Computed values

crystal & case & method & remark & ΔE$_{seg}$ from a substitutional site in bulk CoSi (negative = attractive) [eV] \\
\hline
As substituting for Si at the coincidence interface of B20 CoSi(001) with N-terminated TiN(111) & substituting on the most open Si site, one solute atom per 1.15 nm², matched at 6:15 surface cells, rotated by 0°, TiN strained by 1.5% and -2.4% & DFT-r2SCAN & not checked against measurements; an idealized interface, with no sites tried inside the TiN; r2SCAN probably overstates its magnetism; may not be fully relaxed; the host has moments that may be an artifact; the interface was relaxed in a higher electronic state & -0.54 \\